Simulation summary

NaLi3Mn2F12 [No. 147] by PBE+U => volume 11.7 Å³/atom